Calculated properties

[RPBE] Al substituting for Ni at the coincidence interface of Si-terminated NiSi2(111) with Ti-terminated TiN(111), one solute atom per 0.88 nm², matched at 7:12 surface cells, rotated by 10.9°, TiN strained by -2.8% and -2.8% (remark: not checked against measurements; an idealized interface, with no sites tried inside the TiN): minimum segregation energy over all sites, relative to a substitutional site in bulk NiSi2 (negative if bound) = -0.95 eV